First-principles data

compound & space group & theory & remark & enthalpy of formation [eV/atom] \\
\hline
Al₈LaMg₃ & No. 156 & r²SCAN & - & -0.15 \\
InIr₄Y₅ & No. 123 & PBEsol & - & -0.71 \\
Ni₃PtFe₃Mn & No. 44 & PBEsol & - & -0.06 \\
Cd₂Mg₂Cs₄SbAs₃ & No. 42 & r²SCAN & - & -0.67 \\
YLa₃Ba₃O₉ & No. 146 & r²SCAN & - & -3.38 \\
ilmenite-type VCuO₃ & No. 148 & RPA@r2SCAN & - & -1.81 \\
RhAsP & P21 & HSE06 & doubtful: it includes the strain energy of another functional's geometry & -0.77 \\
InBNP & No. 8 & OFR2 & doubtful: it includes the strain energy of another functional's geometry & 0.06 \\
YAgIn5 & P4/mmm & r2SCAN+rVV10 & - & -0.30 \\
BeCd4S5 & I-4 & WC & doubtful: it includes the strain energy of another functional's geometry & -0.71 \\
W₃TaS₄Se₄ & No. 8 & MS2 & doubtful: it includes the strain energy of another functional's geometry & -0.75 \\
Au₄Ni₃La₂ & No. 69 & r²SCAN & - & -0.51 \\
NiCoLaAs₂ & No. 119 & SevenNet-0 (machine-learned potential) & - & -0.80 \\
Cu₃Ni₂Co₂ & No. 160 & r²SCAN & - & 0.05 \\
Al₈Ni₃CoRu₄ & No. 139 & PET-OMat-S (machine-learned potential) & - & -0.70 \\
SnPbSe₂ & No. 129 & r²SCAN & doubtful: it includes the strain energy of another functional's geometry & -0.53 \\